DFT results

- silicon tetrafluoride (SiF4) (I-43m, no. 217): r2SCAN+rVV10 density 2.40 g/cm³, energy above competing phases -3327 meV/atom, cohesive energy 5.07 eV/atom; vs experiment: density 2.12 g/cm³ (cubic)
- GaO6Ti3 (P-1, no. 2): r2SCAN+U density 4.46 g/cm³, energy above competing phases 74 meV/atom, states at Fermi level 0.10 per eV per atom
- CoFe5Ga2 (Pn-3m, no. 224): r2SCAN density 8.26 g/cm³, energy above competing phases 62 meV/atom, cohesive energy 4.31 eV/atom, states at Fermi level 1.01 per eV per atom
- CuHfIn (F-43m, no. 216): PBEsol density 10.34 g/cm³, energy above competing phases 61 meV/atom, states at Fermi level 0.12 per eV per atom